Computed values

Crystal	Case	Functional	Remark	Result
amorphous SiO₂ surface at a coverage of 4.1 Si-CH₃ groups per nm²	C atom (in a molecule with no bond to the surface; bonded to 3 H and C; one of 2 alike) of intact adsorbed Hf(MeCp)2Me(OMe), at a coverage of 0.69/nm²	PBEsol ΔSCF on r²SCAN+rVV10 geometries	not checked against measurements; one small patch, and a learned potential made the glass	core-level C 1s binding-energy shift (relative to C bonded to 3 H and C in gaseous Hf(MeCp)2Me(OMe)) -0.95 eV
Mo(110), with half a layer of O in threefold hollows (2×1)	C atom (bonded to 3 H and Al, and to Mo of the surface) of intact adsorbed AlMe3, coverage 0.89 per nm²	RPBE ΔSCF on r²SCAN+rVV10 geometries	not checked against measurements; at best metastable, as a reacted form is lower	C 1s XPS chemical shift vs. gas-phase Al(CH3)3 (its C bonded to 3 H and Al), corrected by adding the work function of the surface without the adsorbate -1.12 eV
hydroxylated monoclinic HfO2(-111), with 2.3 terminal OH and 2.3 bridging OH per nm²	C atom (bonded to H and 2 C; one of 3 alike) of intact adsorbed pyridine, coverage 0.76 per nm²	PBEsol ΔSCF on r²SCAN+rVV10 geometries	not checked against measurements	core-level C 1s binding-energy shift (relative to C bonded to H and 2 C in gaseous pyridine, 1.39 and 1.39 Å from its heavy neighbours) 0.00 eV
clean Ru(0001)	C atom (in C2H5; bonded to 2 H and C, and to 3 Ru of the surface) of the adsorbed product of the step ZnEt2 → ZnEt* + Et*, at a coverage of 0.99/nm²	RPBE ΔSCF on r²SCAN+rVV10 geometries	not checked against measurements; the product may have lower forms	C 1s binding energy shift relative to C bonded to 3 H and C in gas-phase diethylzinc, after adding the work function of the adsorbate-free surface -1.03 eV